First-principles data

Crystal  Case  Functional  Remark  Result
β-Si₃N₄ (0001) with surface densities of 6.0 nm⁻² for NH₂ and 6.0 nm⁻² for NH  C atom (in a molecule with no bond to the surface; bonded to 2 C and Si) of intact adsorbed SiPh(OMe)3, θ = 0.67 nm⁻²  PBEsol ΔSCF on r2SCAN+rVV10 geometries  not checked against measurements; less sure, as electrons probably drifted into a level that the hole pulls down  core-level C 1s binding-energy shift (relative to C bonded to 2 C and Si in gaseous SiPh(OMe)3) -0.77 eV
hydroxylated wurtzite ZnO(101̄0) (OH_t 3.0 nm⁻², OH_br 3.0 nm⁻², H₂O 3.0 nm⁻²)  C atom (in C5HF6O2; bonded to 3 F and C; one of 2 alike) of reacted hexafluoroacetylacetone (enol) (split into C5HF6O2 (on Zn) and H (on O)), θ = 0.75 nm⁻²  PBEsol ΔSCF on r2SCAN+rVV10 geometries  not checked against measurements; other products may be lower  ΔBE(C 1s) relative to the C bonded to 3 F and C in gaseous hfacH, average of 2 such atoms -1.73 eV
α-cristobalite SiO2(101) with 4.9 single silanols per nm²  C atom (in a molecule with no bond to the surface; bonded to 3 F and C; one of 2 alike) of intact adsorbed hexafluoroacetylacetone (enol), coverage 0.61 per nm²  HSE06 ΔSCF on r2SCAN+rVV10 geometries  not checked against measurements  ΔBE(C 1s) relative to the C bonded to 3 F and C in gaseous hfacH, average of 2 such atoms -0.13 eV
pristine monoclinic HfO₂(1̄11)  C atom (bonded to 2 O and C, and to O of the surface) of intact adsorbed EtCOOH, θ = 0.76 nm⁻²  r2SCAN ΔSCF on r2SCAN+rVV10 geometries  not checked against measurements; at best metastable, as a reacted form is lower; a bond of the surface opens  ΔBE C 1s (ref. C bonded to 2 O and C in gas-phase EtCOOH) -0.70 eV; initial-state part of the C 1s shift (relative to C bonded to 2 O and C in gaseous EtCOOH) 1.32 eV; final-state (screening) part of the C 1s shift (relative to C bonded to 2 O and C in gaseous EtCOOH) -2.02 eV
Mo(110) with one threefold-site O atom per two top-layer Mo atoms (2×1 periodicity)  C atom (bonded to 3 H and N; C-N 1.45 Å) of intact adsorbed HfCp(NMe2)3, θ = 0.89 nm⁻²  RPBE ΔSCF on r2SCAN+rVV10 geometries  not checked against measurements; at best metastable, as a reacted form is lower; the hole is probably overscreened in this small cell  E_B(C 1s) + Φ(adsorbate-free surface) − E_B(C 1s, C bonded to 3 H and N in gas-phase HfCp(NMe2)3) -0.61 eV
Ru(0001), with a quarter layer of O in hcp hollows (2×2)  C atom (bonded to 2 H, C and Si) of intact adsorbed Si(nPr)(OMe)3, coverage 0.57 per nm²  PBEsol ΔSCF on r2SCAN+rVV10 geometries  not checked against measurements  core-level C 1s binding-energy shift (relative to C bonded to 2 H, C and Si in gaseous Si(nPr)(OMe)3, after adding the adsorbate-free surface's work function) -0.14 eV
pristine monoclinic ZrO₂(1̄11)  C atom (in C4H9S; bonded to 2 H, C and S) of reacted BuSH (split into C4H9S (on Zr) and H (on O)), θ = 0.75 nm⁻²  HSE06 ΔSCF on r2SCAN+rVV10 geometries  not checked against measurements; other products may be lower  core-level C 1s binding-energy shift (relative to C bonded to 2 H, C and S in gaseous BuSH) -1.33 eV
clean Cu(111) surface  C atom (bonded to 3 H and C; one of 6 alike) of intact adsorbed 2,2,6,6-tetramethyl-3,5-heptanedione (enol), θ = 0.67 nm⁻²  PBEsol ΔSCF on r2SCAN+rVV10 geometries  not checked against measurements  core-level C 1s binding-energy shift (relative to C bonded to 3 H and C in gaseous Hthd, a mean over 6 such atoms, after adding the adsorbate-free surface's work function) -0.88 eV
bare anatase TiO2(101)  C atom (bonded to O, and to Ti of the surface) of intact adsorbed CO, coverage 0.86 per nm²  PBEsol ΔSCF on r2SCAN+rVV10 geometries  not checked against measurements; less sure, as electrons probably drifted into a level that the hole pulls down  C 1s binding energy shift relative to C bonded to O in gas-phase CO -2.30 eV
hydroxyl-terminated α-Al₂O₃(0001) at a bridging OH coverage of 15.3 nm⁻²  C atom (in C4H10AlO3; bonded to 3 H and C) of the adsorbed product of the step O-AlEt2* + O3 → O-AlEt(CH2CH2-OOOH)* (earlier: AlEt3 monomer binds at O-H and loses Et as C2H6), θ = 0.73 nm⁻²  HSE06 ΔSCF on r2SCAN+rVV10 geometries  not checked against measurements; the product may have lower forms  C 1s binding energy shift relative to C bonded to 3 H and C in gas-phase AlEt3 -1.78 eV
bare Si(111), with adatoms and rest atoms (2×2)  C atom (bonded to H and 2 C; one of 2 alike) of intact adsorbed pyridine, coverage 0.65 per nm²  HSE06 ΔSCF on r2SCAN+rVV10 geometries  not checked against measurements; the real surface's full reconstruction is left out  core-level C 1s binding-energy shift (relative to C bonded to H and 2 C in gaseous pyridine, the lower in binding energy of 2 such) -1.89 eV
bare, distorted (100) surface of cubic TaN  C atom (bonded to 2 O and C, and to N of the surface) of intact adsorbed EtCOOH, θ = 0.65 nm⁻²  PBEsol ΔSCF on r2SCAN+rVV10 geometries  not checked against measurements; the thin slab distorts; the surface is metastable, as it has a lower form; the slab is probably too thin, so it may be 0.4 eV off; at best metastable, as a reacted form is lower  C 1s core-level shift vs. C bonded to 2 O and C in gaseous propanoic acid (adsorbate-free surface work function added) -2.58 eV